Crystal & Functional & Remark & Result \\
\hline
Sn/Pt(111) (single adatom, B step, triangular microfacet) & transition-state theory on RPBE with PBEsol's prefactor & the same calculation in r2SCAN+rVV10 missed its lab check on barriers & terrace site-to-site jump frequency per path at 25 °C 9.2e+08 s⁻¹; terrace site-to-site jump frequency per path at 100 °C 4.2e+09 s⁻¹; terrace site-to-site jump frequency per path at 250 °C 2.4e+10 s⁻¹; terrace site-to-site jump frequency per path at 400 °C 6.3e+10 s⁻¹ \\
single Ag adatom at an A step (with a square microfacet) of Cu(111) & transition-state theory on PBEsol with r²SCAN+rVV10's prefactor & the same calculation in r2SCAN+rVV10 missed its lab check on barriers; only a scale, as the barrier is under 3 kT & terrace site-to-site jump frequency per path at 25 °C 1.8e+11 s⁻¹; terrace site-to-site jump frequency per path at 100 °C 2.6e+11 s⁻¹; terrace site-to-site jump frequency per path at 250 °C 4.1e+11 s⁻¹; terrace site-to-site jump frequency per path at 400 °C 5.2e+11 s⁻¹ \\
lone Ru adatom at an A step (square microfacet) of Ru(0001), with Co at every third step-edge site & transition-state theory on RPBE with PBEsol's prefactor & the same calculation in r2SCAN+rVV10 missed its lab check on barriers; functionals disagree on its spin; the added element's arrangement is assumed & terrace site-to-site jump frequency per path at 25 °C 21 s⁻¹; terrace site-to-site jump frequency per path at 100 °C 3800 s⁻¹; terrace site-to-site jump frequency per path at 250 °C 1.4e+06 s⁻¹; terrace site-to-site jump frequency per path at 400 °C 3.8e+07 s⁻¹ \\
isolated Au adatom at a close-packed step edge of W(110) & transition-state theory on PBEsol with r²SCAN+rVV10's prefactor & the same calculation in r2SCAN+rVV10 missed its lab check on barriers & terrace site-to-site jump frequency per path at 25 °C 4.4e+07 s⁻¹; terrace site-to-site jump frequency per path at 100 °C 3.3e+08 s⁻¹; terrace site-to-site jump frequency per path at 250 °C 3.3e+09 s⁻¹; terrace site-to-site jump frequency per path at 400 °C 1.2e+10 s⁻¹ \\
single Al adatom at an Ag-substituted A-type step of Al(111), with every second edge atom replaced by Ag & transition-state theory on RPBE with r²SCAN+rVV10's prefactor & the same calculation in r2SCAN+rVV10 missed its lab check on barriers; the adatom is metastable, as it's lower once it enters or rearranges the surface; the added element's arrangement is assumed; only a scale, as the barrier is under 3 kT & terrace site-to-site jump frequency per path at 25 °C 9.2e+11 s⁻¹; terrace site-to-site jump frequency per path at 100 °C 1.2e+12 s⁻¹; terrace site-to-site jump frequency per path at 250 °C 1.5e+12 s⁻¹; terrace site-to-site jump frequency per path at 400 °C 1.7e+12 s⁻¹ \\
single Pd adatom at an A step (with a square microfacet) of Rh(111) & transition-state theory on PBEsol & the same calculation in r2SCAN+rVV10 missed its lab check on barriers; only a scale, as the barrier is under 3 kT & terrace site-to-site jump frequency per path at 250 °C 8.7e+10 s⁻¹; terrace site-to-site jump frequency per path at 400 °C 1.7e+11 s⁻¹ \\
single Au adatom at an A step (with a square microfacet) of Mg(0001) & transition-state theory on r²SCAN+rVV10 & this method missed its lab check on barriers; the adatom is metastable, as it's lower once it enters or rearranges the surface; only a scale, as the barrier is under 3 kT & terrace site-to-site jump frequency per path at 25 °C 1.7e+11 s⁻¹; terrace site-to-site jump frequency per path at 100 °C 2.3e+11 s⁻¹; terrace site-to-site jump frequency per path at 250 °C 3.4e+11 s⁻¹; terrace site-to-site jump frequency per path at 400 °C 4.1e+11 s⁻¹ \\
a single Mg adatom at a B step (with a triangular microfacet) of Ag(111) & transition-state theory on r²SCAN+rVV10 & this method missed its lab check on barriers; only a scale, as the barrier is under 3 kT & terrace site-to-site jump frequency per path at 25 °C 4.7e+11 s⁻¹; terrace site-to-site jump frequency per path at 100 °C 6.3e+11 s⁻¹; terrace site-to-site jump frequency per path at 250 °C 9e+11 s⁻¹; terrace site-to-site jump frequency per path at 400 °C 1.1e+12 s⁻¹ \\
single Cu adatom at an A step (with a square microfacet) of Os(0001) & transition-state theory on PBEsol with r²SCAN+rVV10's prefactor & the same calculation in r2SCAN+rVV10 missed its lab check on barriers & terrace site-to-site jump frequency per path at 25 °C 3.9e+09 s⁻¹; terrace site-to-site jump frequency per path at 100 °C 1.4e+10 s⁻¹; terrace site-to-site jump frequency per path at 250 °C 6.1e+10 s⁻¹ \\